Simulation summary

Compound	Space group	Theory	Result
Ni$_{4}$Ir$_{3}$	I4/mmm, #139	r2SCAN meta-GGA	Ni spin moment magnitude (with SOC) 0.81 μ_B
Sr2Rh3PtGe4	P-4m2	r2SCAN meta-GGA	L* 76; color coordinate a* 4; yellowness (b*) 8; colour coordinate C* (CIELAB) 9
Ba$_{4}$TiRu$_{3}$O$_{12}$	R$\bar{3}$m, #166	HSE06 hybrid DFT	computed direct band gap 1.45 eV
K$_{2}$SCl$_{4}$	I4/mmm, #139	r2SCAN+rVV10	K 3p orbital occupancy per atom 6.0; mean energy of the filled potassium 3p states measured from the valence band edge -12.28 eV; S 3p orbital occupancy per atom 3.8; Cl 3p orbital occupancy per atom 5.5; mean energy of the filled chlorine 3p states measured from the valence band edge -2.36 eV
C$_{17}$H$_{16}$F$_{2}$O$_{2}$	P$\bar{1}$, #2	r2SCAN+rVV10	conduction-band effective mass at 24° from [1$\bar{1}$0] 4.5 mₑ; conduction-band effective mass at 28° from [110] 17 mₑ; m$_{e}$* at 17° from c 19 mₑ
Ag$_{9}$Au$_{2}$Sn	P4/mmm, #123	r2SCAN meta-GGA	atomic volume 17.8 Å^3/atom
TaMoS$_{4}$	Cm, #8	r2SCAN+rVV10	main component V$_{zz}$ of the EFG tensor at Ta -16.9 ×10²¹ V/m²; Ta-site field-gradient asymmetry parameter 0.02; Ta NQCC (absolute value) 1298 MHz; frequency of the uppermost Ta NQR line 278 MHz; main component V$_{zz}$ of the EFG tensor at Mo -6.52 ×10²¹ V/m²; Mo-site field-gradient asymmetry parameter 0.08
Cs2Ga2O(BO3)2	P21/c	r2SCAN meta-GGA	effective mass of electrons 0.47 mₑ